First-principles data

## Y5As (space group R-3m)
SevenNet-l3i5 (machine-learned potential) results
remark: without LO-TO splitting
highest optical phonon frequency at Γ: 211 cm⁻¹